Calculated properties

We ran r²SCAN+SOC on monoclinic Ta₂V₄CN₂ (space group C2, monoclinic) and found that its density of states within about 0.2 eV of the Fermi level is 0.433 states/eV per atom.
When orthorhombic lithium borofluoride (LiBF₄) (space group Cmcm, orthorhombic) is calculated with r²SCAN (remark: without LO-TO splitting), the highest zone-center phonon frequency is 1112 cm-1.
When tetragonal NaAgGa₂Te₄ (space group I4̄, tetragonal) (under biaxial strain of -1.5% in the (001) plane) is calculated with GGA-PBEsol, the lowest optical phonon at the zone centre (negative if imaginary) is 19.00 cm⁻¹.
When W6PbGe2P3 (space group Cmm2) is calculated with OFR2, the formation energy is 0.11 eV/atom.
We ran optB88-vdW on monoclinic SiSeH₂ (space group Cm, monoclinic) (constrained to the SiSH₂ lattice) (remark: without LO-TO splitting) and found that its highest zone-center phonon frequency is 4140 cm-1.
We ran HSE on WIr3 (space group Pm-3m) and found that its calculated band gap is 0.00 eV.
When GdAsO4 (space group I41/amd) (+2.25% shear strain between [110] and [001]) is calculated with HSE, the largest spin moment on one atom is 6.947 μB, the energy relative to the unstrained cell is 1.253 meV/atom and the shear stress is 1.309 GPa.
When rhombohedral CsBiSTe (space group R3m, rhombohedral) is calculated with GGA-PBEsol, the elastic constant C33 is 57.65 GPa, the elastic constant C44 is 20.36 GPa, the Poisson's ratio (Hill average) is 0.275, the longitudinal speed of sound in a polycrystal is 3.030 km/s, the transverse speed of sound in a polycrystal is 1.690 km/s and the elastic Debye temperature is 172.3 K.